LDA on r²SCAN+rVV10 geometries gives a t-HfO$_2$ (001) slab in vacuum (P42/nmc, 6 cation layers) (hkl for a 3.6 × 3.6 × 5.2 Å cell, ε$_{biax}$ = +3%, bare) (remark: not checked against measurements; it may have no barrier to the lower form; only metastable) a surface energy σ (mean of both faces, relative to the equally strained crystal) of 1.41 J/m^2, an energy above the unstrained bulk P21/c phase of 673.1 meV per cation and a magnitude of the vacuum-level step across the film of 0.00 eV.

r²SCAN on r²SCAN+rVV10 geometries gives a Nb atom (in F3Nb; bonded to 3 F, and to 3 O of the surface) of the adsorbed product of the step O-H* + O-NbF4* → (O)2NbF3* + HF (earlier: NbF5 monomer binds at O-H and loses F as HF) on amorphous SiO2 with 4.1 OH per nm² (coverage 0.69 per nm²) (remark: one small patch, and a learned potential made the glass; the surface is metastable, as it has a lower form; the product may have lower forms; less sure, as electrons probably drifted into a level that the hole pulls down) a Bader charge of Nb with the core hole (hole charge included) of 2.88 e and an increase in the adsorbate's Bader electron population with the core hole (an overestimate of the charge transfer) of 0.69.